Computed values

Within r2SCAN+SOC, mobile holes (h⁺) in NaTl-type AlLi (remark: The undoped crystal's own electrons and holes change the coefficient by 10 μV/K or more up to 10²⁰ per cm³ at 300 K, up to 10²¹ at 600 K and up to 10²¹ at 900 K, and the second set's often at heavier doping and lower temperature too. Those values, of which some even have their sign reversed, hang on the overlap, and on giving electrons and holes the same relaxation time. r2SCAN can close a real gap. HSE06 gives these bands no gap) is found to have a Seebeck coefficient at 600 K (doping 1e+18 per cm³) of -24 μV/K, a Seebeck coefficient at 600 K (doping 1e+19 per cm³) of -23 μV/K, a Seebeck coefficient at 600 K (doping 1e+20 per cm³) of -20 μV/K and a Seebeck coefficient at 600 K (doping 1e+21 per cm³) of 20 μV/K.
Within r2SCAN and r2SCAN+rVV10, K4Ru2OCl10 [I4/mmm] is found to have an electronic permittivity of 3.92, an ionic permittivity of 3.08, a refractive index of 1.98, a birefringence of 0.520, a reflectance below the gap of 0.108 and an electronic polarisability of 49.3 Å³ per formula unit.
In₂ZnSe₂S₂ [C2, no. 5] was studied in r2SCAN+rVV10 and r2SCAN, where its elastic constant (C44) equals 28.9 GPa, its elastic constant (C55) equals 10.1 GPa, its elastic constant (C66) equals 27.8 GPa, its elastic constant (C15) equals -0.4 GPa, its elastic constant (C25) equals -0.1 GPa and its elastic constant (C35) equals 1.1 GPa.
Within r2SCAN+U, Ni₉O₁₀ [P-1, no. 2] is found to have a rms displacement along one axis at 0 K (Ni) of 0.037 Å and a rms displacement along one axis at 0 K (O) of 0.052 Å.
cubic K₃Sb [Fm-3m, no. 225] was studied in r2SCAN+rVV10 (remark: without LO-TO splitting), where its top optical phonon equals 121 cm⁻¹.
Within r2SCAN+SOC, n-type carriers in In₄CuAg₃Te₈ [P-4, no. 81] (remark: The undoped crystal's own electrons and holes change the coefficient by 10 μV/K or more up to 10¹⁸ per cm³ at 600 K and up to 10¹⁸ at 900 K, and the second set's often at heavier doping and lower temperature too. Those values hang on the gap, and on giving electrons and holes the same relaxation time. r2SCAN usually makes a gap too narrow. HSE06 gives these bands a gap of 0.77 eV) is found to have a Seebeck coefficient at 600 K (doping 1e+18 per cm³) of -226 μV/K and a Seebeck coefficient at 600 K (doping 1e+19 per cm³) of -99 μV/K.
SnAlO₃ [P-31m, no. 162] was studied in DFT-r2SCAN, where its rms displacement along one axis at 298 K (Al) equals 0.068 Å, its rms displacement along one axis at 298 K (Sn) equals 0.066 Å and its rms displacement along one axis at 298 K (O) equals 0.079 Å.
Within DFT-r2SCAN, CuNaPO₄ [P2₁2₁2₁, no. 19] is found to have a rms displacement at 298 K (P, a) of 0.071 Å, a rms displacement at 298 K (P, b) of 0.089 Å, a rms displacement at 298 K (P, c) of 0.073 Å, a rms displacement at 298 K (O, a) of 0.091 Å, a rms displacement at 298 K (O, b) of 0.112 Å and a rms displacement at 298 K (O, c) of 0.099 Å.
NiYBC [P4/nmm, no. 129] was studied in DFT-r2SCAN, where its resistivity at 300 K equals 17.0 μΩ cm.
Within DFT-r2SCAN, Sn₃MgCu₂S₈ [R-3m, no. 166] (300 K) is found to have a cubic forces at classical thermal displacements percent of harmonic of 17, a four phonon percent of heat carrying phonons scattering of 17 and a tunnelling percent of conductivity of 15.
Within DFT-r2SCAN, Rb2ThMo3O12 [C2/c] is found to have a static permittivity of 9.4.
N-type carriers in PbBi₆O₂₀P₄ [P-1, no. 2] was studied in HSE06+SOC, where its Seebeck coefficient at 900 K (doping 1e+18 per cm³) equals -710 μV/K, its Seebeck coefficient at 900 K (doping 1e+19 per cm³) equals -512 μV/K, its Seebeck coefficient at 900 K (doping 1e+20 per cm³) equals -314 μV/K and its Seebeck coefficient at 900 K (doping 1e+21 per cm³) equals -118 μV/K.
Within HSE06+SOC, Sc₄GeTe₄ [C2/m, no. 12] is found to have a undoped carriers of each sign (300 K) of 1.3e+20 per cm³, a undoped carriers of each sign (600 K) of 1.5e+20 per cm³ and a undoped carriers of each sign (900 K) of 1.8e+20 per cm³.
Ba₂CuP₂O₈ [C2/m, no. 12] (300 K) was studied in DFT-r2SCAN, where its frequency below which heat is carried in 100 nm grains (50%) equals 60 cm-1 and its frequency below which heat is carried in 100 nm grains (90%) equals 193 cm-1.
η-Ti₃N₂ was studied in DFT-r2SCAN, where its phonon energy below which half of the resistivity at 77 K lies equals 26 meV.
Within r2SCAN+rVV10, LiHSO4 [P21/c] (remark: without LO-TO splitting) is found to have a top optical phonon of 3055 cm⁻¹.
CaBaGeS₄ [P2₁/m, no. 11] was studied in r2SCAN+rVV10 (remark: has imaginary modes), where its most imaginary phonon frequency equals -66 cm-1, its highest phonon frequency equals 459 cm-1 and its highest longitudinal phonon frequency at gamma equals 459 cm-1.
PdTiTeO6 [P-31c] (at 300 K) was studied in DFT-r2SCAN, where its frequency below which heat is carried (50%) equals 65 cm-1 and its frequency below which heat is carried (90%) equals 159 cm-1.
Within HSE06+SOC, electrons in CoSbP [P21/c] is found to have a highest power factor over relaxation time (300 K) of 22 ×10¹⁰ W/(m K² s), a highest power factor over relaxation time (600 K) of 57 ×10¹⁰ W/(m K² s) and a highest power factor over relaxation time (900 K) of 89 ×10¹⁰ W/(m K² s).
Within r2SCAN+rVV10, TlBa₃Br [P2₁/m, no. 11] (300 K) is found to have a frequency below which heat is carried (50%) of 21 cm-1 and a frequency below which heat is carried (90%) of 62 cm-1.
Within DFT-r2SCAN, La₄Ba₃O₉ [R3, no. 146] is found to have a powder d of 1.93 pm/V, a largest d with pump and harmonic polarised alike of 2.77 pm/V and a Miller ratio of 0.074 pm/V.
Within DFT-r2SCAN, UNa₂F₈ [I4/mmm, no. 139] (remark: has imaginary modes; without LO-TO splitting) is found to have a top optical phonon of 576 cm⁻¹.
Within r2SCAN+U+rVV10, CsVBr3 [P63/mmc] is found to have a vibrational free energy (50 K) of 19 meV/atom, a vibrational free energy (100 K) of 12 meV/atom, a vibrational free energy (200 K) of -18 meV/atom, a vibrational free energy (298 K) of -59 meV/atom, a vibrational free energy (600 K) of -229 meV/atom and a vibrational free energy (1000 K) of -514 meV/atom.
Within DFT-r2SCAN, cubic AlLiK₂F₆ [Fm-3m, no. 225] (remark: without LO-TO splitting) is found to have a top optical phonon of 572 cm⁻¹.